{"formula": "U3Mn2FeGe3", "sg": "Imm2", "xc": "r2SCAN", "remark": "the magnetic order is undecided", "highest magnetic moment on any atom [μ_B]": 3.85, "saturation magnetization [T]": 0.18, "spin polarization ratio at the Fermi energy (absolute value) [%]": 82}
{"formula": "NaBiCu2O4", "sg": "P4/nmm", "xc": "r2SCAN", "highest magnetic moment on any atom [μ_B]": 0.53, "saturation magnetization [T]": 0.00, "lowest energy among non-FM spin configurations, referenced to FM [meV per magnetic atom]": -101}
{"formula": "SrEuS2", "sg": "R-3m", "xc": "r2SCAN", "highest magnetic moment on any atom [μ_B]": 6.81, "saturation magnetization [T]": 0.77, "spin polarization ratio at the Fermi energy (absolute value) [%]": 97, "lowest energy among non-FM spin configurations, referenced to FM [meV per magnetic atom]": 3}
{"formula": "CuMnF4", "sg": "P21/c", "xc": "HSE06", "highest magnetic moment on any atom [μ_B]": 4.24, "saturation magnetization [T]": 0.62, "lowest energy among non-FM spin configurations, referenced to FM [meV per magnetic atom]": 0.0}